TaW$_3$S$_4$Te$_4$ (No. 6); r2SCAN+D3(BJ); formation energy per atom -0.56 eV atom⁻¹
Nb6Zn7 (R-3m); DFT-r2SCAN; volume per atom 15.4 A^3/atom
HfTiPt$_2$Cu$_2$In$_2$ (No. 82); DFT-r2SCAN; density ρ 11.86 g/cm^3; mean NN distance 2.689 Å; a 6.515 Å; lattice parameter c 12.85 Å; ⟨d⟩ from the Pt site to its 11 NNs 2.862 Å
IrCuO$_3$ (No. 12); DFT-r2SCAN; ⟨d⟩ from the Ir site to its 6 NNs 2.004 Å
MoReS$_4$ (No. 187); RPA@r2SCAN (remark: doubtful: it includes the strain energy of another functional's geometry); formation energy per atom -0.70 eV atom⁻¹
Ga2PAs (Cm), +3% biaxial strain in the (010) plane, other dimensions held; HISS; calculated smallest valence-to-conduction band gap at the same k-point 1.750 eV [experiment: GaP0.5As0.5 (alloy, F-43m): smallest direct gap = 2.04 eV (polycrystal, 1e+17 carriers per cm³, 300 K, electroreflectance)]
NaInGa$_4$Se$_8$ (No. 111), on the lattice of CuInGa4Se8; DFT-r2SCAN; calculated energy band gap 1.22 eV
Cd3Zn2STe4 (Cm), at 3 GPa; GLLB-SC; calculated smallest valence-to-conduction band gap at the same k-point 1.604 eV
MnCrP$_2$ (No. 194), on the lattice of MnWP2; PET-OMat-S (machine-learned potential); c$_{44}$ 118.5 GPa; ν (Hill average) -0.053; polycrystalline longitudinal sound velocity 4.817 km s⁻¹; polycrystalline shear wave velocity 3.492 km s⁻¹; Debye temperature from elastic wave velocities 470.0 K
La5Nb2O12 (C2/m), +2.25% uniaxial strain along [100]; MACE-MPA-0 (machine-learned potential); strain energy 3.546 meV/atom; uniaxial stress σ (positive in tension) 3.243 GPa
Fe$_2$Co$_2$Pd$_3$ (No. 160); DFT-r2SCAN; magnetic moment per atom 1.54 Bohr magnetons per atom
germanium selenide (No. 194), at 2 GPa; r2SCAN+rVV10; electronic density of states near the Fermi level (within about 0.2 eV) 0.163 states/eV per atom; mean magnitude of the group velocity on the Fermi surface 6.979 10⁵ m/s; H − H$_{B1}$ 93.01 meV/atom
V$_4$Pd (No. 69), at 4 GPa; DFT-HSE06; electronic density of states near the Fermi level (within about 0.2 eV) 0.718 states/eV per atom
CsMgBiBr$_6$ (No. 163); DD-RSH-CAM; calculated smallest valence-to-conduction band gap at the same k-point 5.834 eV
Y$_2$Hf$_2$Ni$_3$ (No. 166), on the lattice of Y2Hf2Ir3; DFT-r2SCAN; mean NN distance 2.650 Å; average first-shell bond length around the Ni site 2.937 Å
H$_2$V$_2$O$_5$ (No. 12); DFT-r2SCAN; magnetic moment per atom 0.22 Bohr magnetons per atom